Calculated properties

formula & symmetry & system & method & remark & formation energy per atom [eV/atom] \\
\hline
Tl2CdGeS4 & I-42m & - & LAK & doubtful: it includes the strain energy of another functional's geometry & -0.66 \\
Ti₂NbSn & Cmcm, #63 & - & PET-OMat-S (machine-learned potential) & - & -0.34 \\
Zr₂Ni₄GaSb & P3̄m1, #164 & - & PBEsol & - & -0.62 \\
TaRh₂Al & P4/mmm, #123 & - & BEEF-vdW & doubtful: it includes the strain energy of another functional's geometry & -0.79 \\
Co₄Pt₅Cu & P4/mmm, #123 & - & PBEsol & - & -0.09 \\
Sr₂CoTcO₆ & I4/m, #87 & - & HSE06 & not the ground state; doubtful: it includes the strain energy of another functional's geometry & -2.11 \\
Ag5Cu2 & C2/m & - & PBEsol & - & 0.05 \\
YAlN2 & Pna21 & - & mBEEF & doubtful: it includes the strain energy of another functional's geometry & -1.64 \\
Sn₃SiGe & Imma, #74 & - & LDA & - & 0.11 \\
Ag₂RhCl₆ & R3̄, #148 & - & BEEF-vdW & doubtful: it includes the strain energy of another functional's geometry & -0.59 \\
CaMgAg₅ & I4̄m2, #119 & - & PET-OMat-S (machine-learned potential) & - & -0.24 \\
SrZnO₂ & Pna2₁, #33 & - & HSE06 & doubtful: it includes the strain energy of another functional's geometry & -2.09 \\
PdPt₃Te₇Se & P1, #1 & - & MACE-MPA-0 (machine-learned potential) & - & -0.31 \\
Cu₃Al₄ & R3m, #160 & - & PET-OMat-S (machine-learned potential) & - & -0.06 \\
IrSbTe & P2₁3, #198 & - & HSE06 & - & -0.64 \\
V₃Te₂ & I4/mmm, #139 & two-dimensional crystal, 1 layer & rVV10 & - & -0.06 \\
YBi₂ScO₆ & P1, #1 & - & r2SCAN & - & -2.57 \\
TaW₂MoSe₈ & Cm, #8 & - & HSE06+D3(BJ) & doubtful: it includes the strain energy of another functional's geometry & -0.71 \\
Mg₄ZrAg₅ & P4/mmm, #123 & - & PBEsol & - & -0.21 \\
HfCuGe₂ & P4/nmm, #129 & - & PET-OMAD-S (machine-learned potential) & - & -0.48 \\
KNa₂YBrCl₅ & P1, #1 & - & r2SCAN & - & -2.31 \\
BaAg₂Sb₂ & P4/nmm, #129 & - & SevenNet-0 (machine-learned potential) & - & -0.51 \\
Ta₂Ti₃C₅ & Immm, #71 & - & PBEsol & - & -0.89 \\
In₄AgAu₇Bi₂Sb₂ & Cm, #8 & - & PET-OMAD-S (machine-learned potential) & - & -0.10 \\
LaPtGe₂ & Cmcm, #63 & - & rev-vdW-DF2 & doubtful: it includes the strain energy of another functional's geometry & -0.96 \\
Mg₄Te₃S & Amm2, #38 & - & HSE06 & - & -1.10 \\
InGa₃ & I4/mmm, #139 & - & HSE06 & doubtful: it includes the strain energy of another functional's geometry & 0.08 \\
RhNi₃Si₂ & Pmc2₁, #26 & - & PET-OMat-S (machine-learned potential) & - & -0.62 \\
HfZr₂S₃Se₃ & R3, #146 & - & r²SCAN+D3(BJ) & - & -1.73 \\
Cd₅Se₂Te₃ & Imm2, #44 & - & HSE06 & - & -0.66 \\
Cd4ZnHg3Se4Te4 & Cm & - & r2SCAN & doubtful: it includes the strain energy of another functional's geometry & -0.45 \\
Ga2B3P5 & Cm & - & r2SCAN & - & -0.32 \\